First-principles data

Compound; Case; Theory; Remark; Result
the reaction Ru(EtCp)(dmpd)* → Ru(EtCp)* + dmpd* on Ru(10-15) precovered with 11.8 H per nm²; 1.69 nm² cell, dmpd: 2,4-dimethylpentadienyl; rev-vdW-DF2; this method missed its lab check on clean surfaces' barriers; "activation barrier from the adsorbed reactant 0.43 eV; energy of the transition state relative to the gas-phase reactant -2.37 eV; energy of the transition state less that on the clean surface, both relative to the gas 1.18 eV"
reaction Rh(C2H4)2(Cp)* → Rh(C2H4)(Cp)* + C2H4* on Rh(111) precovered with 3.8 NH per nm²; A = 1.57 nm²; r²SCAN+rVV10//rev-vdW-DF2; "the same calculation in rev-vdW-DF2 missed its lab check on clean surfaces' barriers; only an estimate, as no saddle converged; the slab's lower magnetic state isn't used"; "activation barrier from the adsorbed reactant 1.21 eV; energy of the transition state less that on the clean surface, both relative to the gas 0.20 eV"
CH₂CH(C)O(ads) → CH₂CHO(ads) + C(ads) on Mo(321); -; RPBE//rev-vdW-DF2; -; activation barrier from the adsorbed reactant 0.48 eV
the reaction Zn(C2H5)(hfac)* → Zn(C2H5)* + hfac* on Cu(111); hfac: hexafluoroacetylacetonate; rev-vdW-DF2; "this method missed its lab check; the top lies below the separated reactants or products"; "activation barrier from the adsorbed reactant 0.24 eV; energy of the transition state relative to the gas-phase reactant -0.88 eV"
SiCH₃* → CH₃* + Si* on the Al-terminated θ-CuAl₂(001) surface; -; r²SCAN+rVV10//rev-vdW-DF2; the same calculation in rev-vdW-DF2 missed its lab check; activation barrier from the adsorbed reactant 0.84 eV
cyclo[CCCH₂CH₂CH(O)CCHCH₂]* → CCHCH₂CCCH₂CH₂CHO* on Ir(211); -; optB88-vdW//rev-vdW-DF2; the same calculation in rev-vdW-DF2 missed its lab check; activation barrier from the adsorbed reactant 0.88 eV
reaction Mo(N(CH3)2)3(NH3)* → Mo(N(CH3)2)3* + NH3* on Mo/N-terminated β-Mo2N(001); -; r²SCAN+rVV10//rev-vdW-DF2; the same calculation in rev-vdW-DF2 missed its lab check; activation barrier from the adsorbed reactant 0.79 eV
elementary step CHOH* + * → COH* + H* on C54-TiSi₂(111) with Si termination; -; RPBE//rev-vdW-DF2; -; activation barrier from the adsorbed reactant 0.68 eV
WO₃* dissociation to WO₂* + O* at the (110) surface of tungsten; -; RPBE//rev-vdW-DF2; -; "activation barrier from the adsorbed reactant 0.95 eV; energy of the transition state relative to the gas-phase reactant -3.89 eV"
loss of one H from SiH₃OC(CH₃)(CHC(CH₃)(O))* to form SiH₂OC(CH₃)(CHC(CH₃)(O))* and H* on Si-terminated NiSi₂(111); -; optB88-vdW//rev-vdW-DF2; "the same calculation in rev-vdW-DF2 missed its lab check; a lower, chelated state may have been missed"; activation barrier from the adsorbed reactant 0.82 eV
the reaction Ni(EtCp)* → Ni(cyclo[C(CHCH3)CHCHCHCH])* + H* on Ni-terminated δ-Ni2Si(100) (axes b < a < c); -; r²SCAN+rVV10//rev-vdW-DF2; "the same calculation in rev-vdW-DF2 missed its lab check; the barrier may be too low, as DFT didn't follow the whole path"; activation barrier from the adsorbed reactant 0.28 eV
the reaction Al(N(CH3)2)(CH3)2* → Al(CH3)2* + N(CH3)2* on Al-terminated Al3Ta(110); -; r²SCAN+rVV10//rev-vdW-DF2; the same calculation in rev-vdW-DF2 missed its lab check; "activation barrier from the adsorbed reactant 0.91 eV; energy of the transition state relative to the gas-phase reactant -1.29 eV"
the reaction SiBrCH3* → SiCH3* + Br* on Si-terminated NbSi2(10-12); -; r²SCAN+rVV10//rev-vdW-DF2; "the same calculation in rev-vdW-DF2 missed its lab check; the saddle has no imaginary mode on a rigid slab; the surface itself rearranges; the top lies below the separated reactants or products"; activation barrier from the adsorbed reactant -0.03 eV
SiHF(ads) → SiH(ads) + F(ads) on Si-terminated Mo₃Si(110); -; optB88-vdW//rev-vdW-DF2; the same calculation in rev-vdW-DF2 missed its lab check; activation barrier from the adsorbed reactant 0.66 eV
reaction CN* → C* + N* on N-terminated ε-TaN(10-11); -; RPBE//rev-vdW-DF2; -; activation barrier from the adsorbed reactant 2.25 eV
dissociation of Al(CH₃CH(CH₂)CH₃)Br₂* into Al(CH₃CH(CH₂)CH₃)Br* and Br* on Al-terminated γ-TiAl(110); -; optB88-vdW//rev-vdW-DF2; "the same calculation in rev-vdW-DF2 missed its lab check; the top lies below the separated reactants or products"; "activation barrier from the adsorbed reactant 0.10 eV; energy of the transition state relative to the gas-phase reactant -1.89 eV"
reaction chain-C6* → 2 CCC* on Si-terminated tetragonal MoSi2(112); chain-C6: a chain of bare carbon atoms; RPBE//rev-vdW-DF2; -; activation barrier from the adsorbed reactant 2.62 eV
the reaction Al(CH3CH(CH2)CH3)3I* → Al(CH3CH(CH2)CH3)2I* + CH3CH(CH2)CH3* on Al/Sc-terminated Al3Sc(111); -; r²SCAN+rVV10//rev-vdW-DF2; "the same calculation in rev-vdW-DF2 missed its lab check; an adsorbate has partly split"; activation barrier from the adsorbed reactant 0.49 eV
TiNCl₂* → TiCl₂* + N* on TiN(100) (N/Ti-terminated); -; rev-vdW-DF2; this method missed its lab check; activation barrier from the adsorbed reactant 2.82 eV